{"compound": "a-SiO2 with a surface OH coverage of 4.1 per nm²", "system": "inhibitor layer of butanethiol (bound by BuSH + OH* → C4H9S* + H2O), simulation cell cross-section 1.45 nm²", "method": "rev-vdW-DF2//r²SCAN+rVV10", "remark": "r2SCAN+rVV10 missed its lab check on layers' densities and losses; one patch of a glass that a learned potential made; the full layer is unfavourable at 200 °C and 100 Pa; the slab has a lower form; this layer may not form", "number of molecules per unit area at saturation (until sites run out or further molecules gain over 0.5 eV less than the first) [molecules per nm²]": 3.4}
{"compound": "amorphous Si3N4 with surface densities of 4.3 NH2 and 4.3 NH per nm²", "system": "inhibitor layer of CF3COOH (bound by CF3COOH + NH2* → C2O2F3* + NH3), simulation cell cross-section 1.16 nm²", "method": "r²SCAN+rVV10", "remark": "this method missed its lab check on layers' densities and losses; one patch of a glass that a learned potential made; the slab has a lower form", "number of molecules per unit area at saturation (until sites run out or further molecules gain over 0.7 eV less than the first) [molecules per nm²]": 3.4}
{"compound": "clean W(110) surface", "system": "inhibitor layer of 1,3-dimethylimidazol-2-ylidene (bound by IMe → C5H7N2* + ½ H2), simulation cell cross-section 1.48 nm²", "method": "r²SCAN+rVV10", "remark": "this method missed its lab check on layers' densities and losses; the full layer is bonded otherwise than a lone molecule", "number of molecules per unit area at saturation (until sites run out or further molecules gain over 2.0 eV less than the first) [molecules per nm²]": 3.4}
{"compound": "clean Cu(111) surface", "system": "inhibitor layer of hexanethiol (bound by HexSH → C6H13S* + ½ H2), simulation cell cross-section 1.48 nm²", "method": "r²SCAN+rVV10", "remark": "this method missed its lab check on layers' densities and losses", "number of molecules per unit area at saturation (until sites run out or further molecules gain over 1.3 eV less than the first) [molecules per nm²]": 6.1}
{"compound": "clean Ru(0001) surface", "system": "inhibitor layer of butyltrihydroxysilane (bound by Si(nBu)(OH)3 → SiC4H11O3* + ½ H2), simulation cell cross-section 1.57 nm²", "method": "optB88-vdW//r²SCAN+rVV10", "remark": "r2SCAN+rVV10 missed its lab check on layers' densities and losses", "number of molecules per unit area at saturation (until sites run out or further molecules gain over 1.3 eV less than the first) [molecules per nm²]": 5.7}
{"compound": "a-Al2O3 with a surface OH coverage of 7.2 per nm²", "system": "inhibitor layer of FC6H4NH2 (bound by FC6H4NH2 + OH* → C6H5NF* + H2O), simulation cell cross-section 1.11 nm²", "method": "optB88-vdW//r²SCAN+rVV10", "remark": "r2SCAN+rVV10 missed its lab check on layers' densities and losses; one patch of a glass that a learned potential made; the full layer is unfavourable at 200 °C and 100 Pa; the slab has a lower form", "number of molecules per unit area at saturation (until sites run out or further molecules gain over 0.5 eV less than the first) [molecules per nm²]": 3.6}
{"compound": "amorphous HfO2 with 6.7 OH per nm²", "system": "inhibitor layer of (tert-butyl)(dimethylamino)dimethylsilane (bound by SiMe2(tBu)(NMe2) + H* → SiC6H15* + C2H7N), 1.19 nm² cell", "method": "rev-vdW-DF2//r²SCAN+rVV10", "remark": "r2SCAN+rVV10 missed its lab check on layers' densities and losses; one patch of a glass that a learned potential made; this layer may not form", "number of molecules per unit area at saturation (until sites run out or further molecules gain over 0.5 eV less than the first) [molecules per nm²]": 1.7}
{"compound": "clean Mo(110) surface", "system": "inhibitor layer of ethanethiol (bound by EtSH → C2H5S* + ½ H2), simulation cell cross-section 1.54 nm²", "method": "r²SCAN+rVV10", "remark": "this method missed its lab check on layers' densities and losses", "number of molecules per unit area at saturation (until sites run out or further molecules gain over 2.0 eV less than the first) [molecules per nm²]": 5.9}